compound	case	functional	remark	result
O vacancy with added Cl near the amorphous SiO2/amorphous InGaZnO4 interface	distance from interface 1 into the amorphous InGaZnO4: 0.8 Å	HSE06 hybrid DFT	one site in one model; a lower structure may be missing; not checked against measurements	binding energy (positive if bound) relative to a free Cl atom (charge +2 before and after) 1.03 eV; binding energy (positive if bound) relative to a free Cl atom (Fermi level at the VBM of amorphous InGaZnO4) 1.23 eV; binding energy (positive if bound) relative to a free Cl atom (Fermi level at mid-gap of amorphous InGaZnO4) 1.87 eV; binding energy (positive if bound) relative to a free Cl atom (Fermi level at the CBM of amorphous InGaZnO4) 3.19 eV
regular silicon-silicon bond with extra chlorine close to the interface between SiO2 and Si(001) (model 2)	in the silicon, 1.9 Å away from interface 1	r2SCAN meta-GGA	one site in one model; the passivant doesn't stay bonded at the defect; not checked against measurements	binding energy (positive if bound) relative to a free Cl atom (Fermi level at mid-gap of Si) 1.89 eV; binding energy (positive if bound) relative to a free Cl atom (Fermi level at the CBM of Si) 2.27 eV
O vacancy with added Cl near the amorphous Al2O3/amorphous InGaZnO4 interface	distance from interface 1 into the amorphous Al2O3: 2.0 Å	r2SCAN meta-GGA	one site in one model; a lower structure may be missing; not checked against measurements	binding energy (positive if bound) relative to a free Cl atom (Fermi level at the VBM of amorphous InGaZnO4) 1.83 eV; binding energy (positive if bound) relative to a free Cl atom (Fermi level at mid-gap of amorphous InGaZnO4) 2.58 eV; binding energy (positive if bound) relative to a free Cl atom (Fermi level at the CBM of amorphous InGaZnO4) 3.34 eV